## Si–Si bond cleavage in the silicon cluster model SiH(SiH$_{3}$)(OH)-SiH$_{3}$ by OH⁻ in the presence of N(CH$_{3}$)$_{4}$⁺ in aqueous solution, associative reaction path, 1 M etchant as a preformed complex, 3 added explicit waters
ωB97M-V/SMD//B3LYP-D4 results
remark: this method missed its lab check; the change with temperature is unreliable
overall free-energy barrier ΔG‡ (80 °C, largest climb from the reactants or any earlier minimum): 53.6 kJ/mol
decadic logarithm of the Eyring–Polanyi rate per bond in s⁻¹ at 80 °C with the pre-formed etchant complex at 1 mol dm⁻³: 4.9

## Ga–As bond cleavage in Ga(OH)$_{2}$(H$_{2}$O)-AsH$_{2}$ (a cluster model of GaAs) by HF in aqueous solution, 4 additional explicit waters, etchant concentration 1 mol/L, via initial coordination of the entering group to the metal
ωB97M-V/SMD//B3LYP-D4 results
remark: this method missed its lab check; the change with temperature is unreliable; the metal has fewer neighbors than in many solids, so may react far more easily than its film; the metal may hold too few waters; ωB97M-V's barriers on metals are below measured ones
overall free-energy barrier ΔG‡ (80 °C, largest climb from the reactants or any earlier minimum): 82.5 kJ/mol
log10 of the per-bond transition state theory rate in s⁻¹ at 80 °C in 1 M etchant: 0.7

## the aqueous cleavage of the Si-O bond of SiF-O at a corner of the cage Si4O6, whose other corners bear H (a cluster model of SiO2) by water (helped by H3PO4), 3 further explicit waters, etchant at 1 mol/L, associative path
ωB97M-V/SMD//B3LYP-D4 results
remark: this method missed its lab check; the change with temperature is unreliable
overall free-energy barrier ΔG‡ (80 °C, largest climb from the reactants or any earlier minimum): 52.6 kJ/mol
log10 of the per-bond transition state theory rate in s⁻¹ at 80 °C in 1 M etchant: 5.1
overall free-energy barrier ΔG‡ (160 °C, largest climb from the reactants or any earlier minimum): 70.3 kJ/mol
log10 of the per-bond transition state theory rate in s⁻¹ at 160 °C in 1 M etchant: 4.5

## water-induced Si–Si bond scission in the Si(SiH$_{3}$)(OH)$_{2}$-SiH$_{3}$ cluster model of silicon in aqueous solution, 1 additional explicit water molecule(s), neat water, associative pathway
ωB97M-V/SMD//B3LYP-D4 results
remark: this method missed its lab check; the change with temperature is unreliable
overall free-energy barrier ΔG‡ (80 °C, largest climb from the reactants or any earlier minimum): 120.6 kJ/mol
log10 k (Eyring, per bond, k in s⁻¹, 80 °C, pure water): -5.0
overall free-energy barrier ΔG‡ (160 °C, largest climb from the reactants or any earlier minimum): 133.6 kJ/mol
log10 k (Eyring, per bond, k in s⁻¹, 160 °C, pure water): -3.2

## aqueous oxidation of the Si-Ge bond of Si(OH)-Ge at a corner of a ten-atom cage cut from silicon and capped with H, as on a (111) face, with Si elsewhere (a cluster model of SiGe) by H2O2, microsolvated by 3 additional H2O, c(etchant) = 1 mol/L, oxidation in multiple steps
ωB97M-V/SMD//B3LYP-D4 results
remark: this method missed its lab check; the change with temperature is unreliable; ωB97M-V's barriers for Ge and SiGe are far above those from measured etch rates
overall free-energy barrier ΔG‡ (80 °C, largest climb from the reactants or any earlier minimum): 103.2 kJ/mol
log10 of the per-bond transition state theory rate in s⁻¹ at 80 °C in 1 M etchant: -2.4

## the aqueous cleavage of the Si-N bond of SiF3-N(SiH3)2 (a cluster model of silicon nitride) by HF, 4 further explicit waters, etchant at 1 mol/L, associative path
ωB97M-V/SMD//B3LYP-D4 results
remark: this method missed its lab check; the change with temperature is unreliable; rough, as its top isn't a saddle; ωB97M-V's Si-N barriers are far below those from measured etch rates
overall free-energy barrier ΔG‡ (80 °C, largest climb from the reactants or any earlier minimum): 43.8 kJ/mol
log10 of the per-bond transition state theory rate in s⁻¹ at 80 °C in 1 M etchant: 6.4

## aq. HO$_{2}$⁻ oxidation of Si(GeH$_{3}$)(OH)$_{2}$-GeH$_{3}$ (Si-Ge bond, cluster model for SiGe), microsolvated by 4 additional H2O, c(etchant) = 1 mol/L, oxidation in multiple steps
ωB97M-V/SMD//B3LYP-D4 results
remark: this method missed its lab check; the change with temperature is unreliable; ωB97M-V's barriers for Ge and SiGe are far above those from measured etch rates
overall free-energy barrier ΔG‡ (80 °C, largest climb from the reactants or any earlier minimum): 35.8 kJ/mol
log10 of the per-bond transition state theory rate in s⁻¹ at 80 °C in 1 M etchant: 7.6

## HF-mediated hydrolytic cleavage of the Si–Cl bond of SiCl$_{2}$(OH)-Cl in water, 3 additional explicit water molecules, 1 M etchant, associative mechanism
ωB97M-V/SMD//B3LYP-D4 results
remark: this method missed its lab check; the change with temperature is unreliable; another of the molecules may react from a side branch more easily
overall free-energy barrier ΔG‡ (80 °C, largest climb from the reactants or any earlier minimum): 58.9 kJ/mol

## the aqueous cleavage of the Si-O bond of Si(OSiH3)(OH)2-OSiH3 (a cluster model of SiO2) by water, 2 further explicit waters, in pure water, associative path
ωB97M-V/SMD//B3LYP-D4 results
remark: this method missed its lab check; the change with temperature is unreliable
overall free-energy barrier ΔG‡ (80 °C, largest climb from the reactants or any earlier minimum): 102.1 kJ/mol
log10 k (Eyring, per bond, k in s⁻¹, 80 °C, pure water): -2.2
overall free-energy barrier ΔG‡ (160 °C, largest climb from the reactants or any earlier minimum): 119.2 kJ/mol
log10 k (Eyring, per bond, k in s⁻¹, 160 °C, pure water): -1.4

## aqueous Si-O scission with OH⁻ as the etching species (SiF$_{3}$-OSi(OH)$_{3}$ cluster for SiO$_{2}$), 1 explicit waters beyond the reactants, c(etchant) = 1 mol/L, associative
ωB97M-V/SMD//B3LYP-D4 results
remark: this method missed its lab check; the change with temperature is unreliable; with so few waters the barrier may be far off
overall free-energy barrier ΔG‡ (80 °C, largest climb from the reactants or any earlier minimum): 89.8 kJ/mol
log10 of the per-bond transition state theory rate in s⁻¹ at 80 °C in 1 M etchant: -0.4

## Si–Si bond cleavage in the silicon cluster model SiH$_{3}$-SiH$_{3}$ by HF$_{2}$⁻ in aqueous solution, 2 additional explicit water molecules, 1 M etchant, associative mechanism
ωB97M-V/SMD//B3LYP-D4 results
remark: this method missed its lab check; the change with temperature is unreliable
overall free-energy barrier ΔG‡ (80 °C, largest climb from the reactants or any earlier minimum): 100.3 kJ/mol
log10 of the per-bond transition state theory rate in s⁻¹ at 80 °C in 1 M etchant: -2.0

## aqueous cleavage of the Ge-Ge bond of Ge(OGeH3)3-GeH3 (a cluster model of germanium under its native oxide) by HF, 3 additional explicit water molecules, 1 M etchant, associative mechanism
ωB97M-V/SMD//B3LYP-D4 results
remark: this method missed its lab check; the change with temperature is unreliable; ωB97M-V's barriers for Ge and SiGe are far above those from measured etch rates
overall free-energy barrier ΔG‡ (80 °C, largest climb from the reactants or any earlier minimum): 167.6 kJ/mol
log10 of the per-bond transition state theory rate in s⁻¹ at 80 °C in 1 M etchant: -11.9

## the aqueous cleavage of the Si-C bond of SiF3-CH2F (a cluster model of a low-k film, as made or after a plasma) by F⁻, 3 further explicit waters, etchant at 1 mol/L, associative path
ωB97M-V/SMD//B3LYP-D4 results
remark: this method missed its lab check; the change with temperature is unreliable
overall free-energy barrier ΔG‡ (80 °C, largest climb from the reactants or any earlier minimum): 120.9 kJ/mol
log10 of the per-bond transition state theory rate in s⁻¹ at 80 °C in 1 M etchant: -5.0

## the aqueous cleavage of the In-O bond of In(OH)F(H2O)-OIn(OH)2(H2O) (a cluster model of In2O3) by H2O2 (keeping its O-O bond), 3 further explicit waters, etchant at 1 mol/L, a path on which the metal first binds the new group
ωB97M-V/SMD//B3LYP-D4 results
remark: this method missed its lab check; the change with temperature is unreliable; the metal has fewer neighbors than in many solids, so may react far more easily than its film; the metal may hold too few waters; ωB97M-V's barriers on metals are below measured ones; forms with a further bridge, which can be much lower, were left out
Δ‡G at 80 °C (greatest increase from the reactants or any preceding local minimum, counting those off the path): 49.9 kJ/mol
log10 of the per-bond transition state theory rate in s⁻¹ at 80 °C in 1 M etchant: 5.5

## the aqueous cleavage of the Si-O bond of Si(OSiH3)(CH3)2-OSiH3 (a cluster model of a low-k organosilicate) by water (helped by NH3), 3 further explicit waters, etchant at 1 mol/L, associative path
ωB97M-V/SMD//B3LYP-D4 results
remark: this method missed its lab check; the change with temperature is unreliable
overall free-energy barrier ΔG‡ (80 °C, largest climb from the reactants or any earlier minimum): 99.7 kJ/mol
log10 of the per-bond transition state theory rate in s⁻¹ at 80 °C in 1 M etchant: -1.9

## Si–O bond-breaking reaction of Si(OSiH$_{3}$)F$_{2}$-OSiH$_{3}$ (SiO$_{2}$ cluster model) in water with NH$_{2}$OH as the O-nucleophile, 3 additional explicit water molecules, 1 M etchant, associative mechanism
ωB97M-V/SMD//B3LYP-D4 results
remark: this method missed its lab check; the change with temperature is unreliable
overall free-energy barrier ΔG‡ (80 °C, largest climb from the reactants or any earlier minimum): 63.3 kJ/mol

## Sc–O bond cleavage in the scandium silicate cluster model Sc(OH)$_{2}$(H$_{2}$O)–OSi(OH)$_{3}$ by HF with H$_{3}$O⁺ in aqueous solution, pathway with the new ligand coordinating to the metal first, 3 additional explicit waters, preformed etchant complex at 1 mol/L
ωB97M-V/SMD//B3LYP-D4 results
remark: this method missed its lab check; the change with temperature is unreliable; the metal has fewer neighbors than in many solids, so may react far more easily than its film; the metal may hold too few waters; ωB97M-V's barriers on metals are below measured ones; forms with a further bridge, which can be much lower, were left out
overall free-energy barrier ΔG‡ (80 °C, largest climb from the reactants or any earlier minimum): 51.8 kJ/mol
decadic logarithm of the Eyring–Polanyi rate per bond in s⁻¹ at 80 °C with the pre-formed etchant complex at 1 mol dm⁻³: 5.2

## Si–Si bond cleavage in the silicon cluster model SiH(SiH$_{3}$)F-SiH$_{3}$ by OH⁻ in the presence of N(CH$_{3}$)$_{4}$⁺ in aqueous solution, associative reaction path, 1 M etchant as a preformed complex, 3 added explicit waters
ωB97M-V/SMD//B3LYP-D4 results
remark: this method missed its lab check; the change with temperature is unreliable
overall free-energy barrier ΔG‡ (80 °C, largest climb from the reactants or any earlier minimum): 39.0 kJ/mol
decadic logarithm of the Eyring–Polanyi rate per bond in s⁻¹ at 80 °C with the pre-formed etchant complex at 1 mol dm⁻³: 7.1

## Si(SiH$_{3}$)(OH)$_{2}$-H + H$_{3}$O⁺ (aq), acid hydrolysis of the Si-H bond (Si cluster), 3 more waters included explicitly, 1 mol dm⁻³ etchant, proceeds directly with no adduct
ωB97M-V/SMD//B3LYP-D4 results
remark: this method missed its lab check; the change with temperature is unreliable; probably too high, as the hydronium must stay beside the bond
overall free-energy barrier ΔG‡ (80 °C, largest climb from the reactants or any earlier minimum): 124.3 kJ/mol
log10 of the per-bond transition state theory rate in s⁻¹ at 80 °C in 1 M etchant: -5.5
overall free-energy barrier ΔG‡ (160 °C, largest climb from the reactants or any earlier minimum): 139.5 kJ/mol
log10 of the per-bond transition state theory rate in s⁻¹ at 160 °C in 1 M etchant: -3.9

## H$_{2}$O$_{2}$-mediated In-N cleavage of cluster In(NH$_{2}$)$_{2}$(NH$_{3}$)-NHIn(NH$_{2}$)$_{2}$(NH$_{3}$) (modelling InN) in aqueous solution, O-O bond kept, 3 additional explicit waters, etchant concentration 1 mol/L, via initial coordination of the entering group to the metal
ωB97M-V/SMD//B3LYP-D4 results
remark: this method missed its lab check; the change with temperature is unreliable; the metal has fewer neighbors than in many solids, so may react far more easily than its film; the metal may hold too few waters; ωB97M-V's barriers on metals are below measured ones; forms with a further bridge, which can be much lower, were left out
overall free-energy barrier ΔG‡ (80 °C, largest climb from the reactants or any earlier minimum): 45.3 kJ/mol
log10 of the per-bond transition state theory rate in s⁻¹ at 80 °C in 1 M etchant: 6.2

## aqueous Ga-N scission with HF$_{2}$⁻ as the etching species (Ga(NH$_{2}$)$_{2}$(NH$_{3}$)-NHGa(NH$_{2}$)$_{2}$(NH$_{3}$) cluster for GaN), 3 additional explicit waters, etchant concentration 1 mol/L, via initial coordination of the entering group to the metal
ωB97M-V/SMD//B3LYP-D4 results
remark: this method missed its lab check; the change with temperature is unreliable; the metal has fewer neighbors than in many solids, so may react far more easily than its film; the metal may hold too few waters; ωB97M-V's barriers on metals are below measured ones; forms with a further bridge, which can be much lower, were left out
overall free-energy barrier ΔG‡ (80 °C, largest climb from the reactants or any earlier minimum): 52.6 kJ/mol
log10 of the per-bond transition state theory rate in s⁻¹ at 80 °C in 1 M etchant: 5.1

## the aqueous cleavage of the Ge-H bond of GeH2(SiH3)-H (a cluster model of SiGe) by acid hydrolysis with H3O⁺, 3 further explicit waters, etchant at 1 mol/L, direct path with no adduct
ωB97M-V/SMD//B3LYP-D4 results
remark: this method missed its lab check; the change with temperature is unreliable; ωB97M-V's barriers for Ge and SiGe are far above those from measured etch rates
overall free-energy barrier ΔG‡ (80 °C, largest climb from the reactants or any earlier minimum): 157.3 kJ/mol
log10 of the per-bond transition state theory rate in s⁻¹ at 80 °C in 1 M etchant: -10.4
overall free-energy barrier ΔG‡ (160 °C, largest climb from the reactants or any earlier minimum): 170.8 kJ/mol
log10 of the per-bond transition state theory rate in s⁻¹ at 160 °C in 1 M etchant: -7.6

## the aqueous cleavage of the Si-C bond of Si(OH)F2-CH2SiH3 (a cluster model of SiC or SiCO) by two HF, 3 further explicit waters, etchant at 1 mol/L, its parts already together, associative path
ωB97M-V/SMD//B3LYP-D4 results
remark: this method missed its lab check; the change with temperature is unreliable; B3LYP-D4 and ωB97M-V disagree, so the saddle may be misplaced
overall free-energy barrier ΔG‡ (80 °C, largest climb from the reactants or any earlier minimum): 143.1 kJ/mol
decadic logarithm of the Eyring–Polanyi rate per bond in s⁻¹ at 80 °C with the pre-formed etchant complex at 1 mol dm⁻³: -8.3

## oxidation of the Ge–Si bond in GeH$_{2}$(OH)-SiH$_{3}$ (a cluster model of SiGe) by aqueous H$_{2}$O$_{2}$ in the presence of NH$_{3}$, stepwise oxidation mechanism, with 3 additional explicit waters, etchant as a preformed complex at 1 M
ωB97M-V/SMD//B3LYP-D4 results
remark: this method missed its lab check; the change with temperature is unreliable; ωB97M-V's barriers for Ge and SiGe are far above those from measured etch rates
overall free-energy barrier ΔG‡ (80 °C, largest climb from the reactants or any earlier minimum): 80.7 kJ/mol
decadic logarithm of the Eyring–Polanyi rate per bond in s⁻¹ at 80 °C with the pre-formed etchant complex at 1 mol dm⁻³: 0.9